DFT results

Calculations on LiGdW2B6 (Pm) with DFT (r2SCAN) yield a bulk modulus B of 187 GPa.
With DFT (PBE), we obtain for NbBeB (P63/mmc) a bulk modulus B of 227 GPa.
Calculations on MgTi₂Pd₂ (I4/mmm) with DFT (r2SCAN) yield a bulk modulus B of 128 GPa.
Calculations on Yb₃Mg₂Ga (P-3m1) with DFT (r2SCAN) yield a bulk modulus B of 37 GPa.
Calculations on Hg2O (P-1) with r²SCAN+rVV10 yield a bulk modulus B of 48 GPa.
Calculations on thortveitite-type scandium digermanate with DFT (r2SCAN) yield a bulk modulus B of 155 GPa.
Calculations on DyCu2Ge2 (I4/mmm) with DFT (PBE) yield a bulk modulus B of 102 GPa.
With DFT (r2SCAN), we obtain for PtAl₂Te₄ (I4/m) a bulk modulus B of 23 GPa.
Calculations on BaTh(PO₄)₂ (C2/c) with r²SCAN+rVV10 yield a bulk modulus B of 80 GPa.
With DFT (r2SCAN), we obtain for sodium tetrahydrogallate (Ama2) a bulk modulus B of 13 GPa.
Calculations on LiYBiSb (P4/nmm) (without spin polarization) with DFT (r2SCAN) yield a bulk modulus B of 50 GPa.
Calculations on TaMoC (P31m) with DFT (r2SCAN) yield a bulk modulus B of 299 GPa.